Formula, Space group, Theory, μ0M [T], Spin polarisation P(EF) [%]
orthorhombic GaCa6Ge2, #71, r2SCAN meta-GGA, 0.068, 75